First-principles data

r²SCAN gives Hf2Ge2H (Amm2) a mean atomic volume of 14.9 A^3/atom. r²SCAN predicts that HoSe2 (P4/nmm) has a mean atomic volume of 22.5 A^3/atom.